We ran DFT-LDA on a neutral Nb-on-Hf antisite in HfTaNb2N4 [Pmm2] (32-atom cell) and found that its average outward displacement of the defect's nearest neighbors is -0.014 angstrom and its maximum host-atom displacement is 0.017 angstrom. When V_Se^{×} in Cd3SeTe2 [C2, no. 5] (calculated in a cell of 24 atoms) is calculated with DFT (PBEsol), the average outward displacement of the defect's nearest neighbors is 0.049 angstrom and the maximum host-atom displacement is 1.208 angstrom.